crystal	symmetry	functional	result
CsPo	P6₃/mmc	PET-MAD-S 1.6 (machine-learned potential)	heat of formation -1.0 eV per atom
K₃SbO₄	P4̄3n	HSE06+BSE	ground-state direct-exciton binding energy 1.645 eV; spectral position of the lowest-energy bright exciton 3.551 eV; n(589 nm) with excitonic effects 1.755